First-principles data

Formula	Space group	Functional	Remark	Result
F6 Mg1 Mo1 Na1	P-31c, #163	r2SCAN+U	the magnetic order is undecided	net moment 0.3 μB per atom
Ba4 Mn3 O12 Si1	R-3m, #166	r2SCAN	-	largest atomic moment 2.46 μB; magnetisation 0.14 T; lead of parallel spins over the best other order -70 meV per magnetic atom
Hf3 In1	Pm-3n, #223	r2SCAN	-	volume 22 Å³ per atom
Mg3 Ni4 O8	R-3m, #166	the learned potential PET-OMATPES	-	height above the crystal of the lowest other structure found, in a learned potential at its own relaxed structures 45 meV per atom